Simulation summary

substitutional Pd on the Zr site in amorphous ZrB₂, unweighted average over sites
functional: PBEsol on r2SCAN geometries
remark: not checked against measurements; a learned potential made the glass; some hops end in hardly any well; sites were chosen for an easy hop of the host's atom
barrier to hop into a neighbouring Zr vacancy: 0.83 eV